DFT results

compound & case & theory & remark & result \\
\hline
amorphous multicomponent oxide with In, Ga and Zn cations in a mole ratio of 1:4:1 & O atom (bonded to 1 In and 2 Ga; 3.39 Å from the defect) at interstitial H (charge +1; as a hydroxyl; nearest metals Ga at 2.4 Å, Ga at 2.5 Å, Ga at 2.6 Å, Ga at 2.6 Å and In at 2.7 Å) & r²SCAN & such values missed their lab check; a learned potential made the glass; the sign means little, as η is near 1 & C_Q(¹⁷O) 4.32 MHz; asymmetry η_Q of the quadrupole coupling tensor 0.98 \\
amorphous multicomponent oxide with In, Ga and Zn cations in a mole ratio of 2:1:1 & O atom (bonded to 2 In and 1 Ga at 1.87 to 2.10 Å), melt-quench model no. 3, without defects & r²SCAN with semicore states & such values missed their lab check; a learned potential made the glass & C_Q(¹⁷O) 4.14 MHz \\
amorphous InGaZnO4 & O atom (of a hydroxyl; neighbours Zn at 1.91 Å (which has 4 O), Ga at 2.13 Å (5 O), In at 2.31 Å (6 O); H at 0.979 Å; 0.98 Å from the defect) at interstitial H (charge +1; as a hydroxyl; nearest metals Zn at 2.2 Å, In at 2.5 Å, In at 2.6 Å, Ga at 2.6 Å and In at 2.7 Å) & HSE06 on r²SCAN geometries & such values missed their lab check; a learned potential made the glass & C_Q(¹⁷O) -5.75 MHz; asymmetry η_Q of the quadrupole coupling tensor 0.70 \\
amorphous gallium-zinc oxide (1:5 Ga:Zn) & O atom (neighbours Zn at 1.87 Å (which has 4 O), Zn at 1.88 Å (3 O), Zn at 1.94 Å (4 O); 2.78 Å from the defect) at interstitial H (charge -1; as H on metal; nearest metals Zn at 1.6 Å, Zn at 1.8 Å, Zn at 1.9 Å, Zn at 3.3 Å and Zn at 3.4 Å) & r²SCAN & such values missed their lab check; a learned potential made the glass; usually not the lowest form at this charge & C_Q(¹⁷O) 3.87 MHz; asymmetry η_Q of the quadrupole coupling tensor 0.57 \\
amorphous In-Ga-Zn oxide (In:Ga:Zn = 1:3:2) & O atom (bonded to 1 In and 3 Zn; 3.01 Å from the defect) at interstitial H (charge -1; as H on metal; nearest metals Ga at 1.6 Å, Ga at 2.5 Å, Zn at 2.8 Å, Zn at 2.9 Å and Zn at 3.4 Å) & r²SCAN & such values missed their lab check; a learned potential made the glass; usually not the lowest form at this charge; includes a lasting rearrangement of the glass & C_Q(¹⁷O) -2.95 MHz; asymmetry η_Q of the quadrupole coupling tensor 0.59 \\
amorphous In-Ga-Zn oxide (In:Ga:Zn = 3:1:1) & O atom (bonded to 1 In and 3 Zn; 2.67 Å from the defect) at an O vacancy (charge +2; the missing O was bonded to 1 In and 3 Zn; nearest metals Zn at 2.2 Å, Zn at 2.6 Å, In at 2.7 Å, Zn at 2.7 Å and Zn at 3.3 Å) & LAK on r²SCAN geometries & such values missed their lab check; a learned potential made the glass & C_Q(¹⁷O) 2.09 MHz \\
amorphous multicomponent oxide with In, Ga and Zn cations in a mole ratio of 1:3:6 & O atom (bonded to 1 In and 3 Zn; 3.42 Å from the defect) at an O vacancy (charge 0; the missing O was bonded to 1 In, 1 Ga and 2 Zn; nearest metals Ga at 1.7 Å, Zn at 1.7 Å, Zn at 1.9 Å, In at 2.8 Å and Ga at 3.5 Å) & LAK on r²SCAN geometries & such values missed their lab check; a learned potential made the glass & C_Q(¹⁷O) 3.42 MHz \\
amorphous In-Ga-Zn oxide (In:Ga:Zn = 4:2:3) & O atom (bonded to 1 In and 2 Ga; 2.56 Å from the defect) at an O vacancy holding one H (charge -1; as H on metal; the missing O was bonded to 3 In; nearest metals In at 1.7 Å, In at 2.1 Å, In at 2.3 Å, Ga at 3.0 Å and Zn at 3.1 Å) & LAK on r²SCAN geometries & such values missed their lab check; a learned potential made the glass; it may ionize in a larger cell; metals trap two of the electrons, and in HSE06 such forms are almost never as stable as charge +1 & C_Q(¹⁷O) 4.29 MHz \\
amorphous indium-gallium oxide (3:1 In:Ga) & O atom (bonded to 1 In and 2 Ga; 3.20 Å from the defect) at an O vacancy (charge 0; the missing O was bonded to 2 In and 1 Ga; nearest metals Ga at 1.6 Å, In at 2.0 Å, In at 2.6 Å, In at 2.9 Å and In at 3.7 Å) & LAK on r²SCAN geometries & such values missed their lab check; a learned potential made the glass & C_Q(¹⁷O) 3.62 MHz \\
amorphous multicomponent oxide with In, Ga and Zn cations in a mole ratio of 5:1:3 & O atom (bonded to 4 In at 2.11 to 2.38 Å), melt-quench model no. 2, without defects & HSE06 on r²SCAN geometries & such values missed their lab check; a learned potential made the glass & C_Q(¹⁷O) 3.28 MHz \\
amorphous Ga2O3 & O atom (bonded to 3 Ga at 1.87 to 2.08 Å), defect-free, quenched sample 4 & HSE06 on r²SCAN geometries & such values missed their lab check; a learned potential made the glass; the sign means little, as η is near 1 & C_Q(¹⁷O) -4.46 MHz \\
amorphous multicomponent oxide with In, Ga and Zn cations in a mole ratio of 2:2:1 & O atom (bonded to 1 In, 1 Ga and 1 Zn; 3.70 Å from the defect) at interstitial H (charge -1; as H on metal; nearest metals Ga at 1.5 Å, Ga at 2.5 Å, In at 2.6 Å, In at 3.0 Å and In at 3.1 Å) & r²SCAN & such values missed their lab check; a learned potential made the glass; usually not the lowest form at this charge; includes a lasting rearrangement of the glass & C_Q(¹⁷O) 5.05 MHz; asymmetry η_Q of the quadrupole coupling tensor 0.49 \\
amorphous In-Ga-Zn oxide (In:Ga:Zn = 1:1:2) & O atom (bonded to 1 In, 1 Ga and 1 Zn; to 1 In, 1 Ga and 2 Zn without the defect; 3.62 Å from the defect) at interstitial H (charge -1; as a hydroxyl; nearest metals Ga at 2.3 Å, Zn at 2.4 Å, Zn at 2.5 Å, Zn at 2.5 Å and In at 3.1 Å) & r²SCAN & such values missed their lab check; a learned potential made the glass; it may ionize in a larger cell; metals trap two of the electrons, and in HSE06 such forms are almost never as stable as charge +1 & C_Q(¹⁷O) 4.41 MHz; asymmetry η_Q of the quadrupole coupling tensor 0.45 \\
amorphous indium-gallium oxide (1:1 In:Ga) & O atom (bonded to 1 In and 2 Ga; 3.58 Å from the defect) at interstitial H (charge -1; as H on metal; nearest metals Ga at 1.7 Å, In at 2.0 Å, Ga at 2.7 Å, In at 3.3 Å and In at 3.3 Å) & LAK on r²SCAN geometries & such values missed their lab check; a learned potential made the glass; usually not the lowest form at this charge & C_Q(¹⁷O) 4.18 MHz \\
amorphous multicomponent oxide with In, Ga and Zn cations in a mole ratio of 2:1:3 & O atom (bonded to 1 In, 1 Ga and 2 Zn; 3.14 Å from the defect) at interstitial H (charge -1; as H on metal; nearest metals Ga at 1.6 Å, Ga at 2.0 Å, Zn at 2.6 Å, Zn at 3.1 Å and In at 3.3 Å) & HSE06 on r²SCAN geometries & such values missed their lab check; a learned potential made the glass; usually not the lowest form at this charge; the sign means little, as η is near 1 & C_Q(¹⁷O) 4.38 MHz \\
amorphous multicomponent oxide with In, Ga and Zn cations in a mole ratio of 1:1:4 & O atom (bonded to 4 Zn at 1.93 to 2.02 Å), melt-quench model no. 1, without defects & LAK on r²SCAN geometries & such values missed their lab check; a learned potential made the glass & C_Q(¹⁷O) -2.54 MHz \\
amorphous gallium-zinc oxide (2:1 Ga:Zn) & O atom (bonded to 2 Ga and 1 Zn at 1.84 to 1.91 Å), melt-quench model no. 1, without defects & r²SCAN with semicore states & such values missed their lab check; a learned potential made the glass & C_Q(¹⁷O) 5.66 MHz \\
amorphous multicomponent oxide with In, Ga and Zn cations in a mole ratio of 10:1:1 & O atom (bonded to 4 In; 3.39 Å from the defect) (the lower in coupling of 2 such) at an O vacancy (charge 0; the missing O was bonded to 3 In; nearest metals In at 1.7 Å, In at 2.1 Å, In at 2.1 Å, In at 3.1 Å and In at 3.6 Å) & HSE06 on r²SCAN geometries & such values missed their lab check; a learned potential made the glass & C_Q(¹⁷O) -2.82 MHz \\
amorphous In-Ga-Zn oxide (In:Ga:Zn = 3:2:1) & O atom (bonded to 2 In and 2 Ga; 2.66 Å from the defect) at interstitial H (charge -1; as H on metal; nearest metals Ga at 1.8 Å, In at 2.0 Å, Zn at 2.4 Å, In at 2.5 Å and Ga at 2.8 Å) & r²SCAN & such values missed their lab check; a learned potential made the glass; usually not the lowest form at this charge; includes a lasting rearrangement of the glass; the sign means little, as η is near 1 & C_Q(¹⁷O) -2.31 MHz; asymmetry η_Q of the quadrupole coupling tensor 1 \\
amorphous In-Zn oxide (In:Zn = 1:3) & O atom (bonded to 1 In and 3 Zn; 2.92 Å from the defect) at an O vacancy holding two H (charge 0; as two H on metals; the missing O was bonded to 3 In and 1 Zn; nearest metals In at 2.1 Å, Zn at 2.1 Å, In at 2.2 Å, In at 2.6 Å and Zn at 2.9 Å) & LAK on r²SCAN geometries & such values missed their lab check; a learned potential made the glass & C_Q(¹⁷O) 2.41 MHz \\
amorphous multicomponent oxide with In, Ga and Zn cations in a mole ratio of 2:3:1 & O atom (neighbours Ga at 1.90 Å (which has 5 O), Ga at 2.01 Å (5 O), In at 2.17 Å (6 O), Ga at 2.19 Å (5 O); 2.4 Å from the defect) at an O vacancy (charge +2; the missing O was bonded to 1 In and 2 Ga; nearest metals In at 2.1 Å, Ga at 2.3 Å, Ga at 2.5 Å, Ga at 2.6 Å and Ga at 3.5 Å) & HSE06 on r²SCAN geometries & such values missed their lab check; a learned potential made the glass & C_Q(¹⁷O) 4.38 MHz; asymmetry η_Q of the quadrupole coupling tensor 0.22 \\
amorphous indium-gallium oxide (1:2 In:Ga) & O atom (bonded to 1 In and 2 Ga; 2.34 Å from the defect) at interstitial H (charge -1; as H on metal; nearest metals In at 1.8 Å, Ga at 1.9 Å, Ga at 3.2 Å, In at 3.3 Å and Ga at 3.7 Å) & HSE06 on r²SCAN geometries & such values missed their lab check; a learned potential made the glass; usually not the lowest form at this charge; the sign means little, as η is near 1 & C_Q(¹⁷O) 5.03 MHz \\
amorphous gallium-zinc oxide (5:1 Ga:Zn) & O atom (bonded to 3 Ga; 3.75 Å from the defect) at an O vacancy (charge +2; the missing O was bonded to 2 Ga and 1 Zn; nearest metals Ga at 2.0 Å, Zn at 2.4 Å, Ga at 2.9 Å, Ga at 3.0 Å and Ga at 3.1 Å) & LAK on r²SCAN geometries & such values missed their lab check; a learned potential made the glass; includes a lasting rearrangement of the glass & C_Q(¹⁷O) 5.43 MHz \\
amorphous In-Zn oxide (In:Zn = 1:5) & O atom (bonded to 1 In and 3 Zn at 1.94 to 2.17 Å), defect-free, quenched sample 2 & HSE06 on r²SCAN geometries & such values missed their lab check; a learned potential made the glass & C_Q(¹⁷O) -1.19 MHz \\
amorphous In-Ga-Zn oxide (In:Ga:Zn = 4:1:1) & O atom (bonded to 2 In and 1 Ga; 3.00 Å from the defect) at an O vacancy holding one H (charge +1; as H on metal; the missing O was bonded to 2 In and 1 Ga; nearest metals In at 2.0 Å, In at 2.2 Å, Ga at 2.9 Å, In at 3.3 Å and In at 3.9 Å) & r²SCAN & such values missed their lab check; a learned potential made the glass; includes a lasting rearrangement of the glass & C_Q(¹⁷O) 4.84 MHz; asymmetry η_Q of the quadrupole coupling tensor 0.53 \\
amorphous Ga-Zn oxide (Ga:Zn = 1:1) & O atom (bonded to 2 Ga and 1 Zn; 1.76 Å from the defect) at interstitial H (charge -1; as a hydroxyl; nearest metals Ga at 2.4 Å, Ga at 2.5 Å, Zn at 2.5 Å, Ga at 2.7 Å and Ga at 2.9 Å) & HSE06 on r²SCAN geometries & such values missed their lab check; a learned potential made the glass; metals trap two of the electrons, and in HSE06 such forms are almost never as stable as charge +1; includes a lasting rearrangement of the glass & C_Q(¹⁷O) -3.82 MHz \\
amorphous indium-zinc oxide (1:2 In:Zn) & O atom (bonded to 1 In and 3 Zn; 3.47 Å from the defect) at interstitial H (charge -1; as a hydroxyl; nearest metals Zn at 2.3 Å, Zn at 2.4 Å, Zn at 2.5 Å, In at 2.8 Å and Zn at 3.0 Å) & HSE06 on r²SCAN geometries & such values missed their lab check; a learned potential made the glass; metals trap two of the electrons, and in HSE06 such forms are almost never as stable as charge +1 & C_Q(¹⁷O) 2.23 MHz \\
non-crystalline In2O3 & O atom (bonded to 4 In; 3.62 Å from the defect) at interstitial H (charge -1; as a hydroxyl; nearest metals In at 2.7 Å, In at 2.9 Å, In at 2.9 Å, In at 3.0 Å and In at 3.2 Å) & HSE06 on r²SCAN geometries & such values missed their lab check; a learned potential made the glass; the structure isn't a minimum in HSE06; it may ionize in a larger cell; metals trap two of the electrons, and in HSE06 such forms are almost never as stable as charge +1; includes a lasting rearrangement of the glass & C_Q(¹⁷O) 2.17 MHz \\
amorphous multicomponent oxide with In, Ga and Zn cations in a mole ratio of 5:1:6 & O atom (bonded to 2 In, 1 Ga and 1 Zn at 1.98 to 2.34 Å), melt-quench model no. 3, without defects & r²SCAN & such values missed their lab check; a learned potential made the glass; the sign means little, as η is near 1 & C_Q(¹⁷O) 3.06 MHz; asymmetry η_Q of the quadrupole coupling tensor 0.94 \\